Simulation summary

When Al3 I1 Mg1 Te4 (R3m, #160) (carriers: electrons) is calculated with derived from a calculation of masses (PBEsol's bands fitted to HSE06's, with spin-orbit coupling), the limited electron density-of-states effective mass (HSE06) is 1.52 mₑ.
When RhSbSe (P213) (carriers: electrons) is calculated with derived from a calculation of masses (PBEsol's bands fitted to HSE06's, with spin-orbit coupling), the limited electron density-of-states effective mass (HSE06) is 2.96 mₑ.
We ran derived from a calculation of masses (PBEsol's bands fitted to HSE06's, without spin-orbit coupling) on Li1 S1 Si5 (P-3m1, #164) and found that its limited electron density-of-states effective mass (HSE06) is 1.67 mₑ.
We ran derived from a calculation of masses (PBEsol's bands fitted to HSE06's, with spin-orbit coupling) on WSeS (P-3m1) and found that its limited electron density-of-states effective mass (HSE06) is 1.98 mₑ.